{"compound": "cobalt", "space_group": "P6₃/mmc", "system": "(0001) cleavage with Cu replacing Co atoms at the fracture plane, 4.78 Cu atoms/nm² (1 per 4 primitive surface cells), charge-neutral supercell, cleaved between atomic layers 1.98 Å apart", "method": "PBEsol", "maximum local magnetic moment at a rigid opening of 2.2 Å [μ_B]": 1.76, "maximum local magnetic moment at large rigid separation [μ_B]": 1.75}
{"compound": "Σ11 (77-1)/(-5-57)[1-10] asymmetric tilt grain boundary in rock-salt TiN", "method": "r2SCAN", "remark": "not checked against measurements", "separation energy [J m-2]": 3.77}
{"compound": "CH₂NH* → CH₂* + NH* on Si-terminated CoSi₂(111)", "method": "RPBE//rev-vdW-DF2", "remark": "not checked against measurements", "ΔE_r (each adsorbed species calculated separately) [eV]": 0.26}
{"compound": "gas-phase dissociation BMe2(PH3)⁻ → BMe2⁻ + PH3", "method": "ωB97M-V//ωB97X-D3(BJ)", "remark": "not checked against measurements", "dissociation energy at 0 K [eV]": 1.23}
{"compound": "Al(C₂H₅)Cl₂ on Al/Sc-terminated Al₃Sc(111)", "method": "r2SCAN+rVV10//rev-vdW-DF2", "remark": "the same calculation in rev-vdW-DF2 missed its lab check on binding energies", "harmonic Gibbs free energy of adsorption at 10 Pa and 200 °C [eV]": -0.54, "harmonic Gibbs free energy of adsorption at 10 Pa and 300 °C [eV]": -0.28, "harmonic Gibbs free energy of adsorption at 10 Pa and 400 °C [eV]": -0.02}
{"compound": "mixed SH- and H-terminated Ge(100)-(2×1), one of each on every dimer, SH all on one side of the dimer row", "system": "reaction S-H* + MoO2Cl2 → S-MoO2Cl* + HCl (first ligand exchange), A = 1.28 nm² per surface cell", "method": "rev-vdW-DF2//r2SCAN+rVV10", "remark": "r2SCAN+rVV10 missed its lab check on barriers", "energy barrier measured from the adsorbed state [eV]": 0.64, "apparent barrier referenced to separated reactants [eV]": 0.12, "ΔE‡_rev (adsorbed products) [eV]": 0.20, "energetic span of the reaction path, desorption included (largest rise from any state to a later one) [eV]": 0.64}
{"compound": "initially pristine wurtzite-phase ZnO (101̄0), with 6.0 O per nm² replaced by S", "system": "surface area of 1.34 nm² per cell", "method": "HSE06//r2SCAN+rVV10", "change in the vacuum level from the unmodified surface, with potentials aligned deep in the slab [eV]": 0.39}
{"compound": "step H₂* + Cl* → HCl* + H* on the (0001) facet of Ru", "method": "rev-vdW-DF2", "remark": "this method missed its lab check; probably too high; only an estimate, as no saddle converged", "energy barrier measured from the isolated adsorbed reactants [eV]": 1.49}
{"compound": "SrNi2Al9", "space_group": "P6/mmm", "system": "r2SCAN structure", "method": "r2SCAN + SOC + Boltzmann transport with a constant mean free path", "remark": "not checked against measurements", "orbital MR (B ⊥ I, Bλ = 100 T nm, three-axis average) [%]": 1.9, "orbital MR (B ⊥ I, Bλ = 1000 T nm, three-axis average) [%]": 53, "relative resistivity change from orbital motion in a longitudinal magnetic field, averaged over three axes at Bℓ = 100 T nm [%]": 0.77, "relative resistivity change from orbital motion in a longitudinal magnetic field, averaged over three axes at Bℓ = 1000 T nm [%]": 16}
{"compound": "amorphous InGaZnO_x (In/Ga/Zn molar ratio 3/1/1)", "system": "In atom (bonded to 5 O and 1 H; to 5 O without the defect; 1.94 Å from the defect) at interstitial H (charge -1; as H on metal; nearest metals Zn at 1.7 Å, In at 1.9 Å, Zn at 2.5 Å, Ga at 3.0 Å and In at 3.1 Å)", "method": "LAK on r2SCAN geometries", "remark": "such values missed their lab check, which had only other elements; a learned potential made the glass; usually not the lowest form at this charge", "indium-115 quadrupolar coupling C_Q [MHz]": 127}
{"compound": "[NiCl(H₂O)₅]⁺ + Cl⁻ ⇌ [NiCl₂(H₂O)₄] + H₂O in water", "method": "ωB97M-V/SMD//B3LYP-D4 with 12 explicit outer waters", "remark": "this method missed its lab check; the method's mean absolute error on like measurements is 1.8 log units", "log10 of the association constant at 25 °C": -1.7, "standard Gibbs energy of reaction (Δ_rG°) at 25 °C [kJ mol⁻¹]": 9.9}
{"compound": "the intermediate in the aqueous oxidation of the Ge-Si bond of GeH(SiH3)(OH)-SiH3 (a cluster model of SiGe) by peracetic acid", "system": "3 further explicit waters, etchant at 1 mol/L, multistep oxidation; at this point: with the bond whole", "method": "B3LYP-D4/C-PCM", "distance between the central Ge and the leaving Si [Å]": 2.417}
{"compound": "wurtzite-structure AlN containing 4.17 at.% zinc and 2.08 at.% vanadium relative to total cations", "system": "stress-free, Al₄₅Zn₂VN₄₈ SQS supercell, one configuration, monodomain", "method": "r2SCAN", "remark": "not checked against measurements", "elastic stiffness C11 [GPa]": 392, "elastic stiffness C12 [GPa]": 137, "elastic stiffness C13 [GPa]": 107, "elastic stiffness C33 [GPa]": 368, "elastic stiffness C44 [GPa]": 117}
{"compound": "amorphous InGaZnO_x (In/Ga/Zn molar ratio 5/1/3)", "system": "O atom (neighbours Ga at 1.89 Å (which has 4 O), Zn at 2.02 Å (4 O), In at 2.24 Å (6 O), In at 2.42 Å (5 O); 2.7 Å from the defect) at an O vacancy (charge 0; the missing O was bonded to 4 In; nearest metals In at 1.7 Å, In at 1.9 Å, In at 2.1 Å, In at 2.6 Å and Zn at 3.2 Å), 1 eV smearing, energy calibration from the experimental ZnO peak position", "method": "r2SCAN with a full core hole", "remark": "not checked against measurements; a learned potential made the glass; it may ionize in a larger cell", "oxygen K-edge photoabsorption cross section at peak 1 of 2 [Mb]": 0.97, "σ_peak (O K-edge, 2nd of 2 peaks) [Mb]": 0.95}
{"compound": "copper", "space_group": "Fm3̄m", "system": "interstitial nitrogen at an extrinsic stacking fault (ESF) on the (111) plane", "method": "r2SCAN", "remark": "not checked against measurements", "E_seg at the most favorable fault site, negative for attraction to the fault [eV]": -0.152}
{"compound": "amorphous InGaZnO_x (In/Ga/Zn molar ratio 4/2/3)", "system": "Zn atom (bonded to 4 O at 1.87 to 2.29 Å), quenched sample no. 5, free of defects", "method": "r2SCAN", "remark": "such values missed their lab check; a learned potential made the glass", "zinc-67 quadrupolar coupling C_Q [MHz]": -35.7, "quadrupolar asymmetry parameter η_Q": 0.65}
{"compound": "tungsten carbide", "space_group": "P6̄m2", "system": "Ru at an interstitial site (Ruᵢ)", "method": "RPBE on r2SCAN geometries", "remark": "not checked against measurements", "heat of solution of Ru from bulk ruthenium [eV]": 10.53}
{"compound": "amorphous form of InGaZnO₄", "system": "O atom (bonded to 2 In and 1 Ga; 3.97 Å from the defect) at an O vacancy (charge 0; the missing O was bonded to 3 In and 1 Ga; nearest metals In at 1.9 Å, In at 2.0 Å, In at 2.5 Å, Ga at 2.5 Å and Ga at 2.9 Å)", "method": "LAK on r2SCAN geometries", "remark": "such values missed their lab check; a learned potential made the glass", "¹⁷O quadrupolar coupling constant C_Q [MHz]": 4.78}
{"compound": "PH3 adsorbed on bare C54-TiSi2(001)", "system": "coverage 0.64 per nm², intact", "method": "rev-vdW-DF2", "remark": "the thin slab distorts; the surface is metastable, as it has a lower form; at best metastable, as a reacted form is lower in r2SCAN+rVV10", "min. d(P–Ti), adsorbate P to surface Ti [Å]": 2.57}
{"compound": "Y⁺ + Cl⁻ ion-pair channel in gas-phase electron–YCl collisions", "method": "CCSD(T)//ωB97X-D3(BJ)", "remark": "not checked against measurements; a ground state's spin is unsure", "thermodynamic threshold energy at 0 K [eV]": 7.88}
{"compound": "4H-silicon carbide", "system": "Fe at an interstitial site (Feᵢ), μ_tot(q = +2) = 2 μB, μ_tot(q = +1) = 3 μB, q = +2 in a metastable atomic configuration", "method": "r2SCAN", "remark": "a lower electronic state was found; such barriers missed their lab check, and real ones can be far lower", "classical h⁺ capture barrier (CCD curve crossing, q_initial = +1) [eV]": 0.05, "Marcus barrier for hole capture in charge state +1 [eV]": 0.05}
{"compound": "hydroxylated m-HfO₂(1̄11) with terminal and bridging OH coverages of 2.3 and 2.3 nm⁻²", "system": "Si atom (in Cl5Si2; bonded to 2 Cl and Si, and to O of the surface) of reacted Si2Cl6 (split into Cl5Si2 (on Hf and O) and Cl (on Hf)), adsorption density 0.76 nm⁻²", "method": "HSE06 ΔSCF on r2SCAN+rVV10 geometries", "remark": "not checked against measurements; other products may be lower", "Si 2p3/2 core-level shift with respect to Si bound to 3 Cl and another Si in gaseous Si₂Cl₆ [eV]": -2.06}
{"compound": "product complex of the gas-phase reaction Ru(C2H5)Cp(CO)2 + SiH(NH2)3 → RuH(C2H5)(CO)2 + Si(NH2)3(cyclo[CHCHCHCHCH])", "system": "singlet; second reactant: a molecular model of a hydride on nitride; surface modeled: silicon nitride", "method": "ωB97X-D3(BJ)", "scissile Ru–C bond distance [Å]": 3.83, "Mayer bond index of the Ru-C bond that the reaction cleaves": 0.00, "scissile Si–H bond distance [Å]": 2.97, "Mayer bond index of the Si-H bond that the reaction cleaves": 0.03, "ruthenium–hydrogen distance for the bond that the reaction forms [Å]": 1.59, "MBO of the Ru–H bond that forms in the reaction": 0.79}
{"compound": "gallium-doped wurtzite Al₀.₇₅Sc₀.₂₅N (8.33% of cation sites)", "system": "(0001) film, 0% biaxial strain, one Al₃₂Sc₁₂Ga₄N₄₈ SQS", "method": "LDA", "remark": "the same calculation in r2SCAN+rVV10 missed its lab check", "electronic dielectric constant in the basal plane": 5.24, "ε∞ (E ∥ c)": 5.49}
{"compound": "unsupported 8-cation-layer ZrO₂ (010) slab cleaved from the antipolar Pbca phase", "system": "indexed with a = 10.1 Å, b = 5.3 Å, c = 5.1 Å, no adsorbates", "method": "r2SCAN+rVV10", "remark": "this method missed its lab check", "interlayer relaxation between cation layers 1 and 2 relative to the bulk (numbered from the surface, averaged over both faces) [%]": -4.2, "interlayer relaxation between cation layers 2 and 3 relative to the bulk (numbered from the surface, averaged over both faces) [%]": 0.5, "interlayer relaxation between cation layers 3 and 4 relative to the bulk (numbered from the surface, averaged over both faces) [%]": 0.1, "interlayer relaxation between cation layers 4 and 5 relative to the bulk (numbered from the surface, averaged over both faces) [%]": -0.1}
{"compound": "amorphous SiO₂ with 4.1 OH per 100 Å² of surface", "system": "reaction O-H* + RuO4 → O-RuO3(OH)* at a full inhibitor layer of butanoic acid (bound by nPrCOOH + OH* → C4H7O2* + H2O; 3.4 per nm²), A = 1.45 nm² per cell", "method": "r2SCAN+rVV10", "remark": "not checked against measurements; one patch of a glass that a learned potential made; the slab has a lower form", "reaction energy with the products still adsorbed, referenced to the separated reactants [eV]": 1.27}
{"compound": "gas-phase dissociation GeMe3 → GeMe2 + CH3", "method": "CCSD(T)//ωB97X-D3(BJ)", "remark": "not checked against measurements; a structure keeps a stray imaginary mode", "energy required to break the bond at T = 0 K [eV]": 2.05}
{"compound": "gas-phase reaction Te(OMe)2 + NH3 → Te(NH2)(OMe) + MeOH", "method": "transition-state theory on r2SCAN-D4//PBE0-D3(BJ)", "remark": "not checked against measurements; the barrier from the reactants' complex may be much higher", "log10 of the pseudo-first-order rate coefficient (s⁻¹) at 200 °C under 100 Pa of the co-reactant": -4.4, "log10 of the pseudo-first-order rate coefficient (s⁻¹) at 300 °C under 100 Pa of the co-reactant": -3.2, "log10 of the pseudo-first-order rate coefficient (s⁻¹) at 400 °C under 100 Pa of the co-reactant": -2.4}
{"compound": "vapor-phase IrCl(OH) splitting into neutral IrCl and OH fragments", "method": "PBE0-D3(BJ)//ωB97X-D3(BJ)", "remark": "not checked against measurements", "energy required to break the bond at T = 0 K [eV]": 3.80}
{"compound": "(101̄1) twinning boundary in the WC-type phase of TaN", "method": "LAK + Landauer transport", "remark": "the same calculation in r2SCAN missed its lab check on pure metals' clean boundaries; sensitive to the cell, as the crystal has few channels", "areal resistance [fΩ m²]": 74.3, "average probability of electron reflection [%]": 64.9, "Landauer–Büttiker conductance per unit area [×10¹⁵ S/m²]": 0.008737}
{"compound": "gas-phase dissociative electron attachment e⁻ + NHiPr → iPr⁻ + NH", "system": "parent molecule: isopropylaminyl radical", "method": "r2SCAN-D4//ωB97X-D3(BJ)", "remark": "not checked against measurements", "thermodynamic threshold energy at 0 K [eV]": 3.57}
{"compound": "clean (2 × 1) Si(001) surface", "system": "band of the antisymmetric Si-Cl stretch of Cl bonded to Si (one mode per cell) at the reacting site after the step SiH2Cl2(g) → SiHCl2* + H* (at neighbouring atoms of two dimers in one row (bare Ge and bare Ge)), in-plane cell area of 2.4 nm²", "method": "PBEsol", "remark": "not checked against measurements; the product may have lower forms", "IR intensity per cell with the field normal to the surface [km/mol]": 11}